Calculated properties

Calculations on ClO$_{3}$ScSr$_{2}$ (P4/nmm) (+1.5% uniaxial strain along [110]) with MS1 yield a calculated band gap of 4.63 eV. With HSE06 hybrid DFT, we obtain for Br$_{3}$In$_{2}$Na (Immm) a calculated band gap of 2.16 eV. Calculations on AlGa$_{2}$MoSc$_{2}$ (C2/m) with optB86b-vdW yield a calculated band gap of 0.00 eV. With HLE17, we obtain for C$_{3}$PbSi$_{3}$Sn (Pm) (on the lattice of GeSi3C3Sn) a calculated band gap of 0.00 eV. With r2SCAN+rVV10, we obtain for β-O$_{7}$P$_{2}$Zn$_{2}$ (C2/m) a calculated band gap of 4.55 eV. Calculations on NbRu5 (P-62m) with WC yield a calculated band gap of 0.00 eV. With AM05, we obtain for MnNi$_{9}$Pt$_{2}$ (P$\bar{3}$m1) a calculated band gap of 0.00 eV. Calculations on V3Rh2Pt (P4/mmm) with r2SCAN+SOC yield a calculated band gap of 0.00 eV. With DD-RSH-CAM, we obtain for InN$_{3}$ScY (P3m1) (-2% biaxial strain in the (0001) plane) a calculated band gap of 2.14 eV. With DFT-LDA, we obtain for In$_{2}$LaPdSi (Imm2) a calculated band gap of 0.00 eV. Calculations on ordered Ba₀.₅Ca₀.₅SeO₃ (R3̄) with HSE06 hybrid DFT yield a calculated band gap of 5.77 eV. With DFT (PBEsol), we obtain for sodium actinium bismuth selenide (Na₂AcBiSe₄) (#10) a calculated band gap of 1.42 eV. With PBEsol+D3, we obtain for BiIn (P4/nmm) a calculated band gap of 0.00 eV. Calculations on O$_{6}$SbTeTl (P312) with DFT (PBEsol) yield a calculated band gap of 1.47 eV. Calculations on CaCu$_{4}$P$_{2}$ (R$\bar{3}$m) with r2SCAN meta-GGA yield a calculated band gap of 0.00 eV. With DD-r2SCANH, we obtain for Rb$_{3}$Sc$_{3}$Se$_{5}$Te (Cm) a calculated band gap of 2.65 eV. Calculations on Hf2Mo3VC6 (P3m1) with HSE06 hybrid DFT yield a calculated band gap of 0.00 eV. Calculations on Cd$_{2}$MgO$_{7}$Zn$_{4}$ (Cm) (+1% biaxial strain in the (001) plane) with TASK yield a calculated band gap of 1.94 eV. With HSE03, we obtain for Pb₃ZnSTe₂Se (No. 6) (+2.4% uniaxial strain parallel to [001]) a calculated band gap of 1.11 eV. Calculations on Ca$_{2}$N$_{2}$Sr (P$\bar{3}$m1) with DFT (PBEsol) yield a calculated band gap of 1.65 eV. With LDA (VWN), we obtain for MgTe (R3m) a calculated band gap of 2.21 eV. Experiment gives MgTe (zincblende, F-43m) a band gap of 3.4 eV (direct, low temperature). Calculations on C$_{4}$HgN$_{4}$SSe$_{3}$Zn (P1) with r2SCAN meta-GGA yield a calculated band gap of 2.66 eV. With HSE06 hybrid DFT, we obtain for Ga$_{2}$STe$_{2}$ (Imm2) a calculated band gap of 2.41 eV. With HSEsol, we obtain for As$_{4}$Ga$_{4}$InP (R3m) a calculated band gap of 0.94 eV. With evGW0@r2SCAN, we obtain for Al$_{2}$N$_{5}$Sc$_{3}$ (R$\bar{3}$m) a calculated band gap of 1.66 eV. Calculations on KAlH2 (Cmcm) with GW (G0W0 from HSE06) yield a calculated band gap of 2.65 eV. Calculations on NbIr3 (Pm-3m) with HSE06 hybrid DFT yield a calculated band gap of 0.00 eV. Calculations on Ga$_{3}$Ir$_{4}$Zn (P4/mmm) with HSE06 hybrid DFT yield a calculated band gap of 0.00 eV. With BLYP, we obtain for La2Co4Ge3As (Amm2) a calculated band gap of 0.00 eV. Calculations on CuIr$_{3}$ (Cmmm) with DFT (PBEsol) yield a calculated band gap of 0.00 eV. With HSEsol, we obtain for AuCu4In (F-43m) a calculated band gap of 0.00 eV. With HSE06 hybrid DFT, we obtain for Sn$_{3}$Te (P4/mmm) a calculated band gap of 0.00 eV.